Computed values

Task: estimate the HSE06 on r2SCAN geometries result for an O atom (neighbours Zn at 1.94 Å (which has 3 O), Zn at 1.97 Å (4 O), Zn at 2.05 Å (4 O), Zn at 2.14 Å (4 O); 2.52 Å from the defect) at interstitial H (charge 0; as H on metal; nearest metals Zn at 1.7 Å, Zn at 1.7 Å, Zn at 2.4 Å, Ga at 3.0 Å and Ga at 3.3 Å) in amorphous gallium zinc oxide with an atomic Ga:Zn ratio of 1:5 (remark: a learned potential made the glass; this form is never the stable one in HSE06).
Answer: ¹⁷O a_iso -33.5 MHz, ¹⁷O hyperfine coupling A_xx (smallest-magnitude principal value) -2.4 MHz, principal ¹⁷O hyperfine coupling constant of intermediate magnitude -3.0 MHz and principal ¹⁷O HFCC (largest in magnitude) -94.9 MHz

Task: estimate the LAK on r2SCAN geometries result for an O atom (neighbours Ga at 1.83 Å (which has 3 O), Zn at 1.88 Å (5 O), In at 2.25 Å (6 O); 2.89 Å from the defect) at an O vacancy (charge +1; the missing O was bonded to 2 Ga and 1 Zn; nearest metals Ga at 1.7 Å, Ga at 1.7 Å, Zn at 2.6 Å, Ga at 3.3 Å and Zn at 3.5 Å) in amorphous 1:3:2 indium-gallium-zinc oxide (remark: not checked against measurements; a learned potential made the glass; this form is never the stable one in HSE06).
Answer: ¹⁷O a_iso -34.5 MHz, ¹⁷O hyperfine coupling A_xx (smallest-magnitude principal value) -24.7 MHz, principal ¹⁷O hyperfine coupling constant of intermediate magnitude -24.9 MHz and principal ¹⁷O HFCC (largest in magnitude) -53.9 MHz